Simulation summary

Sr₉Ca₁₇PbO₂₇ (R3m) / r²SCAN / density 4.32 g/cm³ / energy above competing phases 34 meV/atom / cohesive energy 5.46 eV/atom